At the r2SCAN level, Ni3ZnInGe (P-6m2) (no spin) shows an enthalpy of formation of -0.2 eV atom⁻¹.
At the r2SCAN level, ThCdGe (I4/mmm) shows an enthalpy of formation of -0.5 eV atom⁻¹.
At the r2SCAN+rVV10 level, ordered Sn0.5Ge0.5F2 (C222_1) shows an enthalpy of formation of -2.3 eV atom⁻¹.
According to r2SCAN, TiNbGaC (P6_3mc) has an enthalpy of formation of -0.8 eV atom⁻¹.
According to r2SCAN+rVV10, Rb2AgRhI6 (I4/m) (non-spin-polarized) has an enthalpy of formation of -0.8 eV atom⁻¹.
According to PBEsol, Pt4SiH2 (P4/mmm) has an enthalpy of formation of -0.2 eV atom⁻¹.
At the r2SCAN level, Ho2VO4(PO4) (I-4m2) shows an enthalpy of formation of -3.3 eV atom⁻¹.
According to r2SCAN, LaThN2Cl (P3m1) has an enthalpy of formation of -2.2 eV atom⁻¹.
According to r2SCAN+rVV10, NH4GeH2Cl (P-1) has an enthalpy of formation of -0.4 eV atom⁻¹.
At the r2SCAN+rVV10 level, K4BeAs2 (R-3m) shows an enthalpy of formation of -0.6 eV atom⁻¹.
At the r2SCAN+rVV10 level, BiZnSeBr3 (P3m1) shows an enthalpy of formation of -0.8 eV atom⁻¹.
At the r2SCAN level, NbFeSi (Pnma) shows an enthalpy of formation of -0.6 eV atom⁻¹.
According to HSE06, Bi2ZrMoO8 (C2) has an enthalpy of formation of -2.0 eV atom⁻¹.
According to PBEsol, KNi2AlO6 (P-31m) has an enthalpy of formation of -1.6 eV atom⁻¹.
At the r2SCAN+rVV10 level, Ti2GaO (P6_3/mmc) shows an enthalpy of formation of -1.6 eV atom⁻¹.
At the r2SCAN level, K2SbO2(PO4) (Cmcm) shows an enthalpy of formation of -2.1 eV atom⁻¹.
According to r2SCAN, LiSrTa2O6(OH) (Ama2) has an enthalpy of formation of -2.9 eV atom⁻¹.
At the PBEsol level, MgPd2Cd2 (I4/mmm) shows an enthalpy of formation of -0.5 eV atom⁻¹.
At the r2SCAN+rVV10 level, Tl4InBrCl4 (R-3m) shows an enthalpy of formation of -1.1 eV atom⁻¹.
At the r2SCAN level, SrAuN (F-43m) shows an enthalpy of formation of 0.0 eV atom⁻¹.
At the r2SCAN level, RbAs2F7 (C2) shows an enthalpy of formation of -2.5 eV atom⁻¹.
At the r2SCAN level, Na2GeS3 (Pnma) shows an enthalpy of formation of -0.9 eV atom⁻¹.
According to r2SCAN, HfZr2CdB4 (P-6m2) has an enthalpy of formation of -0.8 eV atom⁻¹.
At the r2SCAN+rVV10 level, La2H3 (P-3m1) shows an enthalpy of formation of -0.6 eV atom⁻¹.